| compound | symmetry | system | functional | cell volume per atom [Å³ per atom] |
|---|---|---|---|---|
| In4Ga2AsSb5 | P3m1, #156 | - | optB86b-vdW | 32.3 |
| Pb3STe2 | I4/mmm | +1.2% uniaxial strain along [001] | GGA-PBEsol | 31.3 |
| ordered BaZr0.5Ti0.5O3 | Fm-3m, #225 | - | LDA | 13.2 |
| Pb6SiC3 | R3m, #160 | - | vdW-DF2 | 26.3 |
| BaSnHfZrO6 | R3m, #160 | - | MACE-MPA-0 (machine-learned potential) | 15.2 |
| ordered MgS0.75Te0.25 | Pm, #6 | [010] axis strained uniaxially by +2.25% | GGA-PBEsol | 24.9 |
| ordered Ta0.5Nb0.5WMo | Amm2, #38 | - | PET-OMAD-S (machine-learned potential) | 16.1 |
| lead titanium tantalum oxide Pb2TiTaO6 | Fm-3m, #225 | 4 GPa | MACE-MPA-0 (machine-learned potential) | 12.9 |
| rubidium molybdenum chloride Rb2MoCl6 | Fm-3m, #225 | - | GGA-PBEsol | 27.0 |
| Ga4N3P | P3m1, #156 | - | LDA | 13.1 |
| RuFe2Ni intermetallic | P4/mmm, #123 | - | SevenNet-0 (machine-learned potential) | 12.5 |
| In3GaN3As | Pm | - | GFN1-xTB (tight binding) | 18.0 |